Calculated properties

According to GGA-PBEsol, ZrV3C4 (space group Pm-3m) has an average volume per atom of 10 A^3/atom.

According to rVV10, Cu2TiCl6 (space group R3) has a compression modulus of 21 GPa.

At the BEEF-vdW level, NbRu3Si4 (space group R3) shows a density of states within about 0.2 eV of the Fermi energy of 0.557 states/eV per atom.

According to B3LYP, Sc2GaN3 (space group Immm) (+2.4% biaxial strain in the (001) plane, other dimensions held) has a calculated electronic band gap of 2.4 eV.

At the MACE-MPA-0 (machine-learned potential) level, Sn7C (space group Pm) shows a lowest zone-center optical phonon frequency (negative if imaginary) of 35.83 cm^-1.

At the PET-OMAD-S (machine-learned potential) level, Cu2InAlS4 (space group I-42m) shows a c44 of 38.65 GPa, a VRH Poisson's ratio of 0.346, a polycrystalline P-wave velocity of 5.231 km s⁻¹, a transverse elastic wave velocity in the polycrystal of 2.536 km s⁻¹ and a ΘD (elastic) of 316.2 K.

According to GGA-PBEsol, VW3 (space group P4/mmm) has a Drude plasma energy ħω_p along the c axis of 6.853 eV, a directionally averaged resistivity–mean free path product of 9.724 10⁻¹⁶ Ω m², a basal-plane resistivity scaling figure of merit (ρ0λ) of 9.902 10⁻¹⁶ Ω m², a ρλ figure of merit for c-axis transport of 9.385 10⁻¹⁶ Ω m², an energy relative to the Fm-3m phase of 11.11 meV/atom and a VRH Poisson's ratio of 0.304.

According to HSE06+D3(BJ), Zr3S2Se2Te2 (space group P3m1) has a formation energy from the elements of -1.5 eV per atom.

At the HSE level, Al3GaN2As2 (space group Amm2) shows a density of states within about 0.4 eV of the Fermi energy of 0.115 states/eV per atom.

At the HSE level, Rb2CaThS4 (space group P2/m) shows a calculated lowest direct bandgap of 3.314 eV.

At the LAK level, Cs4BeBi2 (space group R-3m) (remark: doubtful: it includes the strain energy of another functional's geometry) shows a formation energy from the elements of -0.4 eV per atom.

According to DFT-LDA, WPt2In (space group P4/mmm) has a calculated electronic band gap of 0.0 eV.